First-principles data

Within HSE06, an antimony-for-sulfur substitution in 1T-platinum disulfide in P-3m1 (8.33% Sb) is found to have a theoretical energy gap between occupied and unoccupied states of 0.000 eV.
A tin-for-gallium substitution (site 1 of 2) in AgAuGa2Se4 in I-4 (1 in 10) was studied in LDA, where its theoretical energy gap between occupied and unoccupied states equals 0.000 eV.
Within HSE06, a tin-for-selenium substitution in lead diselenide (PbSe2) in I4/mcm (25% Sn) is found to have a theoretical energy gap between occupied and unoccupied states of 0.000 eV.
Within HSE06, a germanium-for-tin substitution (9-fold site) in Sr3Ga2Sn3 in P2_1/m (1 in 12) is found to have a theoretical energy gap between occupied and unoccupied states of 0.000 eV.
Y2CrMnO6 in P21/c was studied in PBEsol (remark: not the ground state), where its theoretical energy gap between occupied and unoccupied states equals 0.192 eV.
The neutral gallium self-interstitial in CsGaS3 in P2_1/c (40-atom cell) was studied in DSH, where its theoretical energy gap between occupied and unoccupied states equals 2.374 eV, its net spin magnetic moment per cell equals 1 μ_B and its maximum local spin moment equals 0.285 μ_B.
Within HSE06, a tungsten-for-lutetium substitution in zircon lutetium orthovanadate (16.7% W) is found to have a theoretical energy gap between occupied and unoccupied states of 2.072 eV, a net spin magnetic moment per cell of 3 μ_B and a maximum local spin moment of 0.748 μ_B.
Within PBEsol, an aluminum-for-gallium substitution (next to 2 As and 2 Sb) in Ga4AsSb3 in P-4m2 (1 in 16) is found to have a theoretical energy gap between occupied and unoccupied states of 0.000 eV.
Ga6PSb5 in P3m1 was studied in HSE06, where its theoretical energy gap between occupied and unoccupied states equals 0.078 eV.
Within vdW-DF-C09, a sodium-for-mercury substitution in AgCuHgGeTe4 in I-4 (1 in 5) is found to have a theoretical energy gap between occupied and unoccupied states of 0.000 eV.
C substituting for N in SrTaNO2 in I4cm (1 in 8) was studied in HSE06, where its theoretical energy gap between occupied and unoccupied states equals 1.243 eV, its net spin magnetic moment per cell equals 1 μ_B and its maximum local spin moment equals 0.464 μ_B.
Within HSE06, a vanadium-for-titanium substitution in cesium hexafluorotitanate (Cs2TiF6) in Fm-3m (1 in 4) is found to have a theoretical energy gap between occupied and unoccupied states of 3.372 eV, a net spin magnetic moment per cell of 1 μ_B and a maximum local spin moment of 0.954 μ_B.
A neutral vacancy on the phosphorus sublattice in Ga4PAs3 in P-4m2 (32-atom cell) was studied in LDA, where its theoretical energy gap between occupied and unoccupied states equals 0.000 eV.
A neutral vacancy on the oxygen sublattice (2-fold site) in alpha-ferrous sulfate in Cmcm (36-atom cell) was studied in HISS, where its theoretical energy gap between occupied and unoccupied states equals 5.132 eV, its net spin magnetic moment per cell equals 24 μ_B and its maximum local spin moment equals 3.613 μ_B.
Within PBEsol, Al substituting for Co in Ca2CoSi2O7 in P-421m (1 in 4) is found to have a theoretical energy gap between occupied and unoccupied states of 0.000 eV.
Within BEEF-vdW, a phosphorus-for-selenium substitution in Sn4SeTe3 in Cmmm (1 in 4) is found to have a theoretical energy gap between occupied and unoccupied states of 0.000 eV.
Within WC, a manganese-for-silicon substitution (site 1 of 3) in SiGe in P6_3mc (1 in 18) (remark: doubtful: the moment doesn't fit the electron count, so bands are partly filled on this k-mesh) is found to have a theoretical energy gap between occupied and unoccupied states of 0.000 eV.
Within HSE06, an oxygen-for-phosphorus substitution (site 4 of 4) in Nb8As3P5 in Amm2 (1 in 10) is found to have a theoretical energy gap between occupied and unoccupied states of 0.000 eV.
Neutral interstitial hydrogen in Cr3GaHfSe8 in R3m (26-atom cell) was studied in TM (remark: doubtful: the moment doesn't fit the electron count, so bands are partly filled on this k-mesh), where its theoretical energy gap between occupied and unoccupied states equals 0.000 eV.
Within HSE06, a neutral Se vacancy (site 2 of 2) in Ge5S2Se2Te in Cm (30-atom cell) is found to have a theoretical energy gap between occupied and unoccupied states of 0.000 eV.
Within PBEsol+U, BaTiNiAs2 in I-4m2 is found to have a theoretical energy gap between occupied and unoccupied states of 0.000 eV.
Within HSE06, neutral interstitial oxygen in V3Zn2N in P4_132 (24-atom cell) is found to have a theoretical energy gap between occupied and unoccupied states of 0.019 eV.
Within HSE06, Cu substituting for Mg in Mg2GaPN4 in Pmn21 (12.5% Cu) is found to have a theoretical energy gap between occupied and unoccupied states of 2.098 eV, a net spin magnetic moment per cell of 1 μ_B and a maximum local spin moment of 0.601 μ_B.
tavorite LiCoSO4F was studied in LDA, where its theoretical energy gap between occupied and unoccupied states equals 0.000 eV.